compound	symmetry	case	functional	remark	result
adsorbate-free Rh(111)	-	C atom (bonded to H, C and 2 Co) of intact adsorbed dicobalt hexacarbonyl tert-butylacetylene, adsorbed at a surface density of 1.01 × 10¹⁴ per cm²	r2SCAN ΔSCF on r2SCAN+rVV10 geometries	not checked against measurements; at best metastable, as a reacted form is lower	core-level C 1s binding-energy shift (relative to C bonded to H, C and 2 Co in gaseous CCTBA, after adding the adsorbate-free surface's work function) -1.53 eV; initial-state part of the C 1s shift (relative to C bonded to H, C and 2 Co in gaseous CCTBA, after adding the adsorbate-free surface's work function) 0.55 eV; final-state (screening) part of the C 1s shift (relative to C bonded to H, C and 2 Co in gaseous CCTBA, after adding the adsorbate-free surface's work function) -2.08 eV
[Mo(OH)3(H2O)3]⁺ dissolved in water	-	distorted octahedral, triplet	ωB97M-V/SMD//B3LYP-D4 with no outer waters	-	lowest Mo–OH Wiberg bond index 0.77; maximum Mo–OH Wiberg bond index 0.88; smallest Mo–O(water) Wiberg bond index (WBI) 0.23; maximum Mo–OH₂ Wiberg bond index 0.35
gaseous SeH(NEtMe)	-	name: (ethylmethylamido)hydridoselenium	ωB97X-D3(BJ)	-	energy of zero-point vibrations 3.248 eV
amorphous Al2O3 on amorphous In3GaZn2O8	-	O atom (bonded to 1 Zn at 1.93 Å and 2 In at 2.02 to 2.10 Å; 6.3 Å into the amorphous In3GaZn2O8 from the interface) in a stack	r2SCAN ΔSCF on HSE06 geometries	atoms' shifts narrowly missed their lab check; one small model of the interface	EB − ⟨EB⟩ for O 1s (average taken inside the amorphous In3GaZn2O8) -0.40 eV
HF2⁻-induced splitting of the Si–N bond of the water-solvated silicon nitride cluster Si(NH2)2(OH)-NHSiH3	-	plus 3 explicit H2O, etchant conc. 1 M, proceeding associatively	B3LYP-D4/C-PCM	this method missed its lab check; probably overstates the barrier, as another protonated group would leave first; ωB97M-V's Si-N barriers are far below those from measured etch rates	free-energy increase ΔG at 25 °C between the two states identified by ωB97M-V as setting the barrier 73.4 kJ mol⁻¹
5-coordinate surface site on α-AlF3(01-12)	-	top Al atom (originally bonded to 5 F) carrying 2 HCOO (the surface has 2 F fewer), 1.92 nm² surface cell	r2SCAN+rVV10	a state may be metastable	Bader atomic charge of Al 2.65 e; summed ligand Bader charge -1.69 e; displacement of the Al atom away from the surface 0.21 angstrom; bond length from the Al atom to its nearest bonded surface atom 1.78 angstrom; number of unbroken bonds between the Al atom and the surface 4
otherwise clean Si(001)-2×1 under +1.5% in-plane strain	-	reaction H* + H* → H2(g) (recombinative desorption) at the two atoms of one dimer (Si-H and Si-H), 2.44 nm² surface cell	r2SCAN+rVV10	-	R(H-H) in the transition-state geometry, new bond 0.98 angstrom; R(Si-H) in the transition-state geometry, shorter of the two bonds broken 1.67 angstrom; TS bond length of the longer of the two Si–H bonds that are cleaved 2.04 angstrom; minimum possible magnitude of the imaginary frequency at the saddle point 873 cm^-1
gaseous Mo(O)HCl	-	name: chlorohydridooxomolybdenum	r2SCAN-D4//ωB97X-D3(BJ)	the singlet is spin-contaminated, so the true gap is probably about twice this	ΔE_elec(singlet − triplet) 0.23 eV
the first transition state in the aqueous oxidation of the Si-H bond of SiHF2-H by peracetic acid	-	3 further explicit waters, etchant at 1 mol/L, multistep oxidation; at this point: Si-O forms and H transfer	ωB97M-V/SMD//B3LYP-D4	-	Wiberg bond index of the Si–H bond to the leaving group 0.85; intrinsic atomic orbital (IAO) charge on the Si center 1.47 e; intrinsic atomic orbital (IAO) charge of the departing hydrogen -0.21 e; Si-O Wiberg bond order (forming bond) 0.31
one tantalum atom incorporated in delta-phase Ni2Si at the silicon lattice site 3.1 Å below the (100) surface terminated by nickel	-	lattice parameters b < a < c	BEEF-vdW on rescaled rev-vdW-DF2 geometries	the same calculation in rev-vdW-DF2 missed its lab check on pure metals; the clean slab may be magnetic	formation energy of substitutional Ta on the Si site (referenced to the elemental solids) 1.61 eV
MoCl5 adsorbed on Mo(110) already carrying 23.2 B adatoms per square nanometre	-	surface cell area 1.12 nm²	RPBE//rev-vdW-DF2	the same calculation in rev-vdW-DF2 missed its lab check on clean surfaces; an adsorbed state may be short-lived; it may split as it lands; it binds differently on the clean surface	change in adsorption energy relative to the clean surface (positive = weaker binding) 3.77 eV
a-InGaZnO4	-	Zn atom (bonded to 5 O; 2.71 Å from the defect) at interstitial H (charge -1; as H on metal; nearest metals Zn at 1.7 Å, Ga at 1.8 Å, Zn at 2.7 Å, Ga at 2.9 Å and Zn at 3.0 Å)	LAK on r2SCAN geometries	such values missed their lab check; a learned potential made the glass; usually not the lowest form at this charge; the sign means little, as η is near 1	C_Q(⁶⁷Zn) -19.0 MHz
hydroxylated m-HfO2(-111) slab with 2.3 singly coordinated and 2.3 bridge-bonded OH groups per nm² of surface	-	S atom (in C2H5S; bonded to C, and to 2 Hf of the surface) of the adsorbed product of the step OH* + EtSH → SEt* + H2O, adsorbed at a surface density of 0.76 × 10¹⁴ per cm²	r2SCAN+rVV10	the product may have lower forms	S–C bond length 1.83 angstrom; shortest S(adsorbate)–Hf(surface) bond length 2.64 angstrom; longest S–Hf bond length to the surface 2.77 angstrom; vertical distance above the highest heavy atom of the adsorbate-free surface 0.3 angstrom
clean ruthenium (0001) surface	-	reaction Ru(tmm)(CO)3 → C7H5O3Ru* + H* (by C-H scission; Ru(tmm)(CO)3 = tricarbonyl(trimethylenemethane)ruthenium) at a full inhibitor layer of pyridine (bound by pyridine → pyridine*; 2.5 per nm²), 1.57 nm² supercell	optB88-vdW//r2SCAN+rVV10	not checked against measurements; the inhibitors move aside, over an unknown barrier	ΔEr for forming the adsorbed products from the non-interacting reactants -0.32 eV
α-cristobalite SiO2(101) with 4.9 Q³ silanols/nm²	-	O atom (bonded to O and Si of the surface) of reacted atomic O (turned into HO2 (with OH from the slab, on Si)), adsorbed at a surface density of 0.61 × 10¹⁴ per cm²	PBEsol ΔSCF on r2SCAN+rVV10 geometries	not checked against measurements; other products may be lower; less sure, as electrons probably drifted into a level that the hole pulls down	ΔBE(O 1s) vs. gas-phase H2O (reference O bonded to 2 H) -0.63 eV
an O vacancy near the interface of amorphous HfO2 on amorphous InGaZnO4	-	6.3 Å into the amorphous InGaZnO4 from interface 1, at a site bonded to 2 Ga + 1 In	HSE06	one site in one model; this method missed its lab check	isotropic HFCC (69Ga) of the atom with the largest spin population, charge state +1 1910.2 MHz
freestanding corundum-type Al2O3 (α phase, R-3c) nanosheet with (0001) faces and a thickness of 8 cation layers	-	planes indexed using lattice constants 4.8, 4.8, 13.0 Å, after adsorption of 1 HCl on each face of the 20 Å² cell	r2SCAN+rVV10	not checked against measurements	average cation Bader charge in cation layer 1 from the surface (averaged over both surfaces) 2.49 e; average cation Bader charge in cation layer 2 from the surface (averaged over both surfaces) 2.52 e; average cation Bader charge in cation layer 3 from the surface (averaged over both surfaces) 2.52 e; average cation Bader charge in cation layer 4 from the surface (averaged over both surfaces) 2.52 e
a rearranged form of bare β-Si3N4(0001), after replacing 4.0 N per nm² by 3 Cl each	-	1.50 nm² cell	r2SCAN+rVV10	a rebuilt layer, which a real surface needn't reach	vacuum-level shift ΔE_vac from the unmodified surface, with the slab-interior potential as reference 0.81 eV
water attack on cluster-modeled GaAs (Ga(OH)2(H2O)-AsH2) with Ga-As bond rupture in aqueous solution	-	no further explicit waters, etchant at 1 mol/L, hydrolysis	r2SCAN-D4/SMD//B3LYP-D4	this method missed its lab check; the metal has fewer neighbors than in many solids, so may react far more easily than its film; the metal may hold too few waters; ωB97M-V's barriers on metals are below measured ones	Gibbs energy of activation at 25 °C taken as the largest increase from the reactants or any preceding minimum 76.4 kJ mol⁻¹; log10 of the reaction rate per bond in 1/s from the Eyring equation for pure water at 25 °C -0.6
a-InZnO (In:Zn = 1:3)	-	O atom (bonded to 2 In and 2 Zn; 2.75 Å from the defect) at an O vacancy holding one H (charge +1; as H on metal; the missing O was bonded to 2 In and 1 Zn; nearest metals Zn at 1.8 Å, In at 2.1 Å, Zn at 2.7 Å, In at 2.7 Å and Zn at 2.9 Å)	r²SCAN	such values missed their lab check; a learned potential made the glass; includes a lasting rearrangement of the glass; the sign means little, as η is near 1	C_Q(¹⁷O) 1.24 MHz; ηQ 0.98
Be-Ge co-doped wurtzite AlN with 4.17% Be and 4.17% Ge on the cation sites	-	no applied stress, one SQS realization with cell contents Al44Be2Ge2N48, uniformly poled (one domain)	PBEsol	not checked against measurements	piezoelectric coefficient e33 1.53 C/m²; piezoelectric coefficient e31 -0.61 C/m²; piezoelectric coefficient e15 -0.32 C/m²; piezoelectric modulus e31,f of a laterally clamped film -1.06 C/m²
[Ga(C3H4N2)(OH)(H2O)4]2+ cation in aqueous media	-	octahedral, singlet, ligand bound by 1 ring N, protonated at ring N; ligand, in any protonation state: imidazole	ωB97M-V/SMD//B3LYP-D4 with no outer waters	-	energy of the highest occupied molecular orbital -9.648 eV; LUMO energy (may be a diffuse state) 0.337 eV; Gibbs energy of solvation in a continuum solvent -852.2 kJ mol⁻¹; dipole moment μ about the centre of mass 3.81 D
V_O defect in the interface region of a-SiO2 on a-InGaZnO4	-	0.8 Å into the amorphous InGaZnO4 from interface 1, total charge 0, reaction: among the atoms of the O vacancy + H2, a step that breaks Ga-H, In-O, In-O, In-Si and O-H and forms Ga-H, In-O, In-O and Si-H	HSE06 + transition-state theory with a kT/h prefactor	one path at one site in one model; a more direct path may be much lower; not checked against measurements	log10 kf (kf in s⁻¹, ZPE-corrected) at 125 °C -4.5; log10 kf (kf in s⁻¹, ZPE-corrected) at 400 °C 2.9; log10 of the ZPE-corrected reverse rate constant in s⁻¹ at 125 °C -7.8; log10 of the ZPE-corrected reverse rate constant in s⁻¹ at 400 °C 0.9
amorphous indium gallium oxide (In:Ga = 1:5 in atomic ratio) with interstitial oxygen	-	at a site where it rests at charge 0 as a peroxide ion, with O bonded to Ga at 1.94 Å, Ga at 1.95 Å, and O bonded to Ga at 1.94 Å, Fermi level at the conduction band minimum, against ½O2	r²SCAN	a learned potential made the glass; not checked against measurements, and a related check on crystals missed; one site in one model	E_f (q = 0) 0.93 eV
gas-phase dissociative electron attachment e⁻ + P(OMe)3 → P(OMe)2⁻ + OCH3	-	-	ωB97M-V//ωB97X-D3(BJ)	not checked against measurements	minimum energy thermochemically required for the reaction at 0 K 3.36 eV
aqueous [In(C5H5N)(H2O)5]³⁺	-	octahedral, singlet, ligand bound by 1 ring N; ligand, in any protonation state: pyridine	ωB97M-V/SMD//B3LYP-D4 with 12 explicit outer waters	-	summed IAO partial charge of the outer waters 0.87 e
a-InGaO (In:Ga = 1:1)	-	Ga atom (bonded to 4 O; to 5 O without the defect; 2.29 Å from the defect) at an O vacancy (charge +2; the missing O was bonded to 2 In and 1 Ga; nearest metals In at 2.2 Å, In at 2.2 Å, Ga at 2.3 Å, Ga at 3.5 Å and Ga at 3.5 Å)	HSE06 on r2SCAN geometries	such values missed their lab check; a learned potential made the glass	⁷¹Ga NMR quadrupolar coupling parameter C_Q -17.0 MHz
the 180° domain wall on (10-10) in wurtzite AlN	-	the zigzag inversion boundary IDB*, at +2% biaxial strain across the polar axis	r2SCAN+rVV10	not checked against measurements	domain wall energy per unit area 232.1 mJ/m²; Peierls barrier of the domain wall per unit area 432.5 mJ/m²; field needed to eliminate the energy barrier to moving the whole wall at 0 K 24 MV/cm; polarization change from one side of the DW to the other 251.0 μC/cm2
TaC(100)-supported Co_2 cluster (bare support)	-	most stable of the structures adsorbed flat	r2SCAN+rVV10	its magnetic state differs between methods	smallest Co-Co separation within the cluster 2.28 angstrom; d_min(C_surf) 1.82 angstrom; Q_Bader of the cluster -0.08 e; cluster net spin magnetic moment from Hirshfeld analysis 3.6 Bohr magnetons; adhesion energy of the cluster to the support, without cluster relaxation energy (positive = attractive) 5.24 eV
pristine TiN(100)	-	reaction RuCp2 → C10H9Ru* + H* (by C-H scission, on the surface's metal atoms; RuCp2 = bis(cyclopentadienyl)ruthenium) at a full inhibitor layer of acetic acid (bound by AcOH → C2H3O2* + ½ H2; 5.6 per nm²), A = 1.78 nm², P = 10 Pa	transition-state theory on r2SCAN+rVV10	not checked against measurements; from a constrained structure, not a true saddle; the final products' energy is unknown; with estimated vibrations	common logarithm of the net per-site reaction rate in s⁻¹ at 150 °C, competition from other reactions ignored -50.9; common logarithm of the net per-site reaction rate in s⁻¹ at 250 °C, competition from other reactions ignored -41.1; common logarithm of the net per-site reaction rate in s⁻¹ at 350 °C, competition from other reactions ignored -34.4
β-Ga2O3	C2/m	C on O's site, charge 0, on the O site with 3 Ga at 1.84 to 1.94 Å	r²SCAN	such values missed their lab check	initial-state O 1s core-level binding energy shift relative to the pristine crystal for an atom 1.6 Å from the defect center 2.11 eV; initial-state O 1s core-level shift (CLS) in binding energy vs. pristine bulk, mean over 2 atoms 2.8 Å from the defect centre -0.28 eV; initial-state O 1s core-level shift (CLS) in binding energy vs. pristine bulk, mean over 2 atoms 2.9 Å from the defect centre -0.13 eV; mean O 1s BE shift vs. defect-free bulk in the initial-state approximation (2 atoms 3.1 Å from the defect centre, lower-valued of 2 groups at this distance) -0.23 eV; mean O 1s BE shift vs. defect-free bulk in the initial-state approximation (2 atoms 3.1 Å from the defect centre, higher-valued of 2 groups at this distance) -0.06 eV
interstitial H near the interface of amorphous Al2O3 on β-Ga2O3(-201)	-	1.1 Å into the amorphous Al2O3 from interface 2, bonded to 1 O at charge +1, bonded to 1 Ga at charge -1, Fermi level at the VBM of β-Ga2O3, against H2 molecules	HSE06	one site in one model; not checked against measurements	E_f (q = +1) -3.36 eV; E_f (q = -1) 4.54 eV